[r2SCAN] (001)-oriented orthorhombic perovskite O3OsSr surface: γ_surf = 1.25 J m-2
[r2SCAN] (111)-oriented ordered ScMg0.5Zn1.5 surface in P4/mmm: γ_surf = 1.31 J m-2
[r2SCAN] (120)-oriented AuCs3Ge4 surface in Pmmn: γ_surf = 0.26 J m-2
[r2SCAN] (311)-oriented γ-silicon nitride surface in Fd-3m (remark: may be polar): γ_surf = 3.17 J m-2 [measured: Si3N4 (phase not stated): mean surface energy 1.8 J/m² (clean powder surface)]
[r2SCAN] (01-12)-oriented NOTi3 surface in R3c: γ_surf = 2.00 J m-2
[r2SCAN] (210)-oriented Al2Th surface in Fd-3m: γ_surf = 1.38 J m-2
[r2SCAN] (110)-oriented Au2Hf surface in I4/mmm: γ_surf = 1.20 J m-2
[r2SCAN] (100)-oriented ordered In0.5Al0.5N surface in Pmc21: γ_surf = 1.85 J m-2
[r²SCAN+rVV10] (010)-oriented perovskite strontium hafnium sulfide surface in Pnma: γ_surf = 0.84 J m-2
[r2SCAN] (105)-oriented Co4Pd3 surface in I4/mmm: γ_surf = 1.87 J m-2
[r²SCAN+rVV10] (100)-oriented CdClHgP surface in Pna21: γ_surf = 0.35 J m-2
[r2SCAN] scandium niobate (ScNbO4) in Cmcm, (010) face: γ_surf = 0.67 J m-2